Simulation summary

B1WC run on Ga₂O₃ (gallium sesquioxide) (space group R3̄), at a pressure of 9 GPa finished: calculated energy gap = 4.75 eV [experiment: Ga2O3 (C2/m) at ambient pressure: band gap 4.9 eV (direct)]
LDA run on BaCoMnP₂ (space group I4̄m2) finished: calculated energy gap = 0.00 eV
HSE06 run on BaZnSi3 (space group I-4m2) finished: calculated energy gap = 0.00 eV
HSE12s+SOC run on AsS₂Sb₂ (space group C2/m), at a pressure of 3 GPa finished: calculated energy gap = 0.29 eV
r2SCAN+D3(BJ) run on Ga₄Ge₃O₁₄Si (space group R3̄m), with the lattice vectors of In₄SiGe₃O₁₄ finished: calculated energy gap = 0.91 eV
HSE06 run on Si2CGe (space group I-42d), -2.25% biaxial strain in the (001) plane finished: calculated energy gap = 1.25 eV
HSE06 run on PtCu3 (space group Cmmm) finished: calculated energy gap = 0.00 eV [experiment: PtCu3 (disordered fcc (A1), Fm-3m): band gap 0 eV (metallic, no gap)]
rVV10 run on HfSSe₇Sn₃ (space group P3m1), (0001) plane strained biaxially by -2.4% finished: calculated energy gap = 0.22 eV
M08-HX run on full-Heusler AuBa₂Sb, (001) plane strained biaxially by +4.5% finished: calculated energy gap = 2.57 eV
LDA run on hexagonal trilithium phosphide, at a pressure of 9 GPa finished: calculated energy gap = 0.20 eV
HSEsol run on MgPd₅ (space group P6̄2m) finished: calculated energy gap = 0.00 eV
SCC-DFTB (tight binding) run on C (carbon) (space group Fd3̄m), +1.2% strain applied along the [111] axis finished: calculated energy gap = 6.60 eV [experiment: unstrained C (diamond, Fd-3m): band gap 5.4 eV (300 K)]
PBE0 run on BiNaTe₂ (space group R3̄m) finished: calculated energy gap = 2.11 eV
rVV10 run on AsCaMgSbSr (space group Cmc2₁) finished: calculated energy gap = 0.96 eV
SCAN run on SnSi3 (space group Cm) finished: calculated energy gap = 0.55 eV
LDA run on CoFe₂ (space group I4/mmm), at a pressure of 12 GPa finished: calculated energy gap = 0.00 eV
HSE06 run on Nb₅S₆Ta (space group P3̄1m), (0001) plane strained biaxially by +1% finished: calculated energy gap = 0.00 eV
HSE06 run on CsI₃Pd (space group C2/m) finished: calculated energy gap = 2.22 eV
r²SCAN run on CdCu₂O₄ (space group I4₁/amd) finished: calculated energy gap = 0.80 eV
LDA run on PtSe₃TeZr (space group P3m1) finished: calculated energy gap = 0.00 eV
HSE06 run on Sc6Sn2O (space group Fm-3m) finished: calculated energy gap = 0.00 eV
B3LYP run on AsCa₄ClSSe (space group I4̄m2) finished: calculated energy gap = 2.66 eV
LDA run on Sn₂Y₃Zr (space group P4̄m2), with the lattice vectors of Sc₃ZrSn₂ finished: calculated energy gap = 0.00 eV
rSCAN run on PbBrCl (lead bromide chloride) (space group P2₁/m) finished: calculated energy gap = 3.40 eV
r2SCAN+SOC run on Se₂TeZn₃ (space group P3m1) finished: calculated energy gap = 0.78 eV
HSE06 run on BaCaSr₂Te₄ (space group P2/m) finished: calculated energy gap = 2.38 eV
HSE06 run on Ag2TeI4 (space group I4/m), -1.6% biaxial strain in the (100) plane finished: calculated energy gap = 2.40 eV
r²SCAN run on Al₃CuNiPt (space group P4mm) finished: calculated energy gap = 0.00 eV
HSE06 run on GeRhZr₂ (space group P2₁/m) finished: calculated energy gap = 0.00 eV
GGA-PBEsol run on SrClI (space group P4/nmm) finished: calculated energy gap = 3.76 eV
r2SCAN+D3(BJ)-ATM run on Li₂HfCl₆ (lithium hexachlorohafnate) (space group R3̄) finished: calculated energy gap = 4.56 eV
PBEsol+D3(BJ)-ATM run on AgCsMgTe₂ (space group I4̄m2) finished: calculated energy gap = 1.80 eV